Calculated properties

MACE-MPA-0 (machine-learned potential) run on monoclinic Bi2Ge2O7 (C2/m) finished: lowest optical phonon frequency at Γ (imaginary shown as negative) = 56.75 cm^-1